First-principles data

PBEsol gives a (100)-oriented Mg2AgAlS4 surface (#121) (t_film = 5.7 Å) a computed minimum direct band gap of 1.824 eV. r2SCAN gives Y2BiSbO8 (#65) a computed minimum direct band gap of 0.915 eV.